Pb2Si3C5 (space group C2, No. 5) by DFT-PBE -> effective mass of electrons 0.31 m_e